Calculated properties

Crystal & Space group & Theory & Remark & Highest zone-center phonon [cm⁻¹] \\
\hline
orthorhombic ordered Cd$_{0.8}$Zn$_{0.2}$S & No. 44 & PET-OMAD-S (machine-learned potential) & without LO-TO splitting & 307 \\
La4RhIn & C2/c & GGA-PBEsol & without LO-TO splitting & 132 \\
orthorhombic GaCu$_{2}$Y$_{2}$ & No. 71 & GGA-PBEsol & without LO-TO splitting & 208 \\
hexagonal Al$_{2}$MgB$_{6}$ & No. 191 & SevenNet-l3i5 (machine-learned potential) & without LO-TO splitting & 947 \\
monoclinic NbTeSeI$_{2}$ & No. 12 & MACE-MPA-0+D3(BJ) (machine-learned potential) & without LO-TO splitting & 275 \\
trigonal ordered Mg$_{0.5}$Hg$_{0.5}$Te & No. 156 & GGA-PBEsol & without LO-TO splitting & 243 \\
hexagonal Mn$_{5}$Si & No. 189 & PET-OMat-S (machine-learned potential) & without LO-TO splitting & 376 \\
monoclinic Mo$_{8}$WTa$_{2}$ & No. 12 & GGA-PBEsol & without LO-TO splitting & 259 \\
tetragonal Ga$_{2}$ZnV & No. 119 & PET-OMat-S (machine-learned potential) & without LO-TO splitting & 262 \\
trigonal RhLiRb$_{2}$H$_{6}$ & No. 164 & PET-OMat-S (machine-learned potential) & without LO-TO splitting & 1789 \\
monoclinic Ca$_{5}$SrO$_{6}$ & No. 12 & GGA-PBEsol & without LO-TO splitting & 468 \\
monoclinic CdSbI & No. 11 & SevenNet-l3i5+D3(BJ) (machine-learned potential) & doubtful: it relaxed to a cell whose proportions differ from the given one's by over 8%; without LO-TO splitting & 175 \\
cubic InCuPtHf & No. 216 & GGA-PBEsol & without LO-TO splitting & 155 \\
monoclinic Zn$_{2}$IrY$_{8}$ & No. 12 & PET-OMat-S (machine-learned potential) & without LO-TO splitting & 177 \\
trigonal Al$_{2}$WV$_{3}$C$_{2}$ & No. 156 & GGA-PBEsol & without LO-TO splitting & 710 \\
hexagonal Zn$_{3}$PdY$_{3}$Si$_{2}$ & No. 189 & GGA-PBEsol & without LO-TO splitting & 314 \\
Ca2GaAl2 & C2/m & PET-OMat-S (machine-learned potential) & without LO-TO splitting & 286 \\
IrNi2Sb6 & P-31m & GGA-PBEsol & without LO-TO splitting & 254 \\
tetragonal Ag$_{2}$Ta$_{3}$ & No. 139 & EAM (force field) & doubtful: it relaxed to a cell whose proportions differ from the given one's by over 8%; without LO-TO splitting & 153 \\
tetragonal AuCuCs$_{2}$Cl$_{6}$ & No. 139 & MACE-MPA-0 (machine-learned potential) & without LO-TO splitting & 381 \\
tetragonal Co$_{5}$V$_{4}$ & No. 139 & SevenNet-0 (machine-learned potential) & without LO-TO splitting & 285 \\
monoclinic SbVO$_{4}$ & No. 14 & SevenNet-0 (machine-learned potential) & not the ground state; without LO-TO splitting & 722 \\
orthorhombic HgCd$_{4}$S$_{4}$Se & No. 44 & GGA-PBEsol & without LO-TO splitting & 281 \\
Mg3ZrCu4 & R-3m & MACE-MPA-0 (machine-learned potential) & without LO-TO splitting & 254 \\